When Bi2InHf (space group R-3m) is calculated with r2SCAN+rVV10, the ε_2^inter(3 eV) is 16 and the ε_2^inter(5 eV) is 7.2.

When Zn2Ga (space group Cmcm) is calculated with DFT (r2SCAN), the ε_2^inter(0.5 eV) is 167, the ε_2^inter(0.75 eV) is 84, the ε_2^inter(1 eV) is 35, the ε_2^inter(1.25 eV) is 23, the ε_2^inter(1.5 eV) is 22 and the ε_2^inter(2 eV) is 34.

When La4PS3 (space group Pm-3m) is calculated with r2SCAN+rVV10, the ε_2^inter(0.5 eV) is 9.3, the ε_2^inter(0.75 eV) is 2.1, the ε_2^inter(1 eV) is 1.3, the ε_2^inter(1.25 eV) is 1.2, the ε_2^inter(1.5 eV) is 0.99 and the ε_2^inter(2 eV) is 1.6.

When Pt3La2Ge (space group Pmm2) is calculated with DFT (r2SCAN), the ε_2^inter(0.5 eV) is 60, the ε_2^inter(0.75 eV) is 51, the ε_2^inter(1 eV) is 38, the ε_2^inter(1.25 eV) is 29, the ε_2^inter(1.5 eV) is 22 and the ε_2^inter(2 eV) is 14.

We ran DFT (r2SCAN) on Ga2Cu2Hf (space group P4/nmm) and found that its ε_2^inter(3 eV) is 14 and its ε_2^inter(5 eV) is 9.3.

We ran DFT (r2SCAN) on Y3Sc2Rh3 (space group Cmcm) and found that its ε_2^inter(0.5 eV) is 59, its ε_2^inter(0.75 eV) is 48, its ε_2^inter(1 eV) is 38, its ε_2^inter(1.25 eV) is 32, its ε_2^inter(1.5 eV) is 26 and its ε_2^inter(2 eV) is 15.

We ran DFT (r2SCAN) on Ni3Mg2Ge (space group R-3m) and found that its ε_2^inter(0.5 eV) is 74, its ε_2^inter(0.75 eV) is 58, its ε_2^inter(1 eV) is 54, its ε_2^inter(1.25 eV) is 36, its ε_2^inter(1.5 eV) is 25 and its ε_2^inter(2 eV) is 14.

When MgZrNiPt (space group F-43m) is calculated with DFT (r2SCAN), the ε_2^inter(0.5 eV) is 175, the ε_2^inter(0.75 eV) is 80, the ε_2^inter(1 eV) is 28, the ε_2^inter(1.25 eV) is 14, the ε_2^inter(1.5 eV) is 11 and the ε_2^inter(2 eV) is 10.

When GaRu4Zr5 (space group P4/mmm) is calculated with DFT (r2SCAN), the ε_2^inter(3 eV) is 20 and the ε_2^inter(5 eV) is 13.

When BaCu2Sb4 (space group Fddd) is calculated with r2SCAN+rVV10, the ε_2^inter(3 eV) is 16 and the ε_2^inter(5 eV) is 7.6.

When LaY2Zr (space group R3m) is calculated with DFT (r2SCAN), the ε_2^inter(0.5 eV) is 91, the ε_2^inter(0.75 eV) is 52, the ε_2^inter(1 eV) is 37, the ε_2^inter(1.25 eV) is 31, the ε_2^inter(1.5 eV) is 26 and the ε_2^inter(2 eV) is 22.

We ran DFT (r2SCAN) on Al3Cu2NiZr2Hf (space group Amm2) and found that its ε_2^inter(3 eV) is 13 and its ε_2^inter(5 eV) is 9.2.